Simulation summary

Task: estimate the rev-vdW-DF2 result for SiH3Cl on Ru/Si-terminated RuSi(110) (CsCl type) with 13.4 O/nm² precoverage (supercell area of 0.97 nm²) (remark: the surface itself rearranges; the layer rearranges into a lower form than its reference; it may split as it lands; the layer has a lower arrangement that the search missed; may include a further rebuilding of the surface).
Answer: d_max(Si-H) within the adsorbate 1.49 Å and intramolecular Si–Cl bond length of the adsorbed species 2.08 Å